Crystal & Space group & Method & Remark & Energy relative to the composition-weighted average of Cs$_3$Bi$_3$Te$_2$SSe$_3$ and Rb$_3$Bi$_3$Te$_2$SSe$_3$ in their Cm forms [meV/atom] \\
\hline
Cs$_2$RbBi$_3$Te$_2$SSe$_3$ & P1 & WC & doubtful: it includes the strain energy of another functional's geometry & -0.922 \\